{"compound": "ZrAg3In", "space_group": "Cmcm", "method": "r²SCAN", "unscreened plasma energy of free electrons [eV]": 3.83, "least unscreened plasma energy over polarisations [eV]": 2.86, "lowest plasmon [eV]": 11.31, "sunlight absorbed by an opaque piece [%]": 46, "daylight through a 10 nm film [%]": 26, "width of hyperbolic range [eV]": 0.00}
{"compound": "Ga₃RhSc₄", "space_group": "P4/mmm", "method": "r²SCAN", "unscreened plasma energy of free electrons [eV]": 3.54, "least unscreened plasma energy over polarisations [eV]": 2.98, "lowest plasmon [eV]": 14.25, "plasmonic quality −ε1/ε2 at 633 nm": 0.03, "sunlight absorbed by an opaque piece [%]": 43, "daylight through a 10 nm film [%]": 21}
{"compound": "TaTi₂Mg₃N₆", "space_group": "C2/m", "method": "r²SCAN", "unscreened plasma energy of free electrons [eV]": 3.50, "least unscreened plasma energy over polarisations [eV]": 2.69, "lowest plasmon [eV]": 1.29, "width of clear window above plasmon [eV]": 0.84, "sunlight absorbed by an opaque piece [%]": 66, "daylight through a 10 nm film [%]": 69}
{"compound": "FeCrV₂", "space_group": "Fm-3m", "method": "r²SCAN", "unscreened plasma energy of free electrons [eV]": 4.38, "lowest plasmon [eV]": 10.31, "sunlight absorbed by an opaque piece [%]": 41, "daylight through a 10 nm film [%]": 17, "mean interband ε2 from 800 to 2500 nm": 41}